At the TASK level, Ir2In2B (space group Immm, #71) shows a density of states within about 0.2 eV of the Fermi level of 0.273 states/eV per atom.
At the DFT-r2SCAN level, Bi2Sc2AlN5 (space group R3m, #160) shows a density of states within about 0.2 eV of the Fermi level of 0.137 states/eV per atom.
According to DFT-r2SCAN, Y3AuZn2 (space group P4/mmm, #123) has a density of states within about 0.2 eV of the Fermi level of 0.686 states/eV per atom, a Drude plasma energy (mean over directions) of 3.798 eV, a Drude plasma energy (in the basal plane) of 4.014 eV, a Drude plasma energy (along c) of 3.325 eV, a resistivity times mean free path, ρλ (mean over directions) of 15.44 10⁻¹⁶ Ω m² and a resistivity times mean free path, ρλ (in the basal plane) of 14.12 10⁻¹⁶ Ω m².
At the LDA (VWN) level, CoPt3Al4 (space group R3, #146) shows a density of states within about 0.2 eV of the Fermi level of 0.600 states/eV per atom.
According to DFT (LDA), HfP2 (space group P6/mmm) has a density of states within about 0.2 eV of the Fermi level of 0.663 states/eV per atom and a mean Fermi velocity of 7.072 10⁵ m/s.
At the DFT-HSE06 level, GaZn2Ge (space group R3m) (on the lattice of GaAl2Ge) shows a density of states within about 0.2 eV of the Fermi level of 0.351 states/eV per atom and a mean Fermi velocity of 11.78 10⁵ m/s.
At the DFT-PBEsol level, BaNi2Ga2 (space group I4/mmm, #139) shows a density of states within about 0.2 eV of the Fermi level of 0.659 states/eV per atom, a Drude plasma energy (mean over directions) of 5.141 eV, a Drude plasma energy (in the basal plane) of 5.724 eV, a Drude plasma energy (along c) of 3.709 eV, a resistivity times mean free path, ρλ (mean over directions) of 10.22 10⁻¹⁶ Ω m² and a resistivity times mean free path, ρλ (in the basal plane) of 8.295 10⁻¹⁶ Ω m².
At the DFT-r2SCAN level, W2VSe4Te2 (space group P3m1, #156) shows a density of states within about 0.2 eV of the Fermi level of 0.075 states/eV per atom, a spin polarisation near the Fermi level of -85.17 % and a largest spin moment on one atom of 1.101 μB.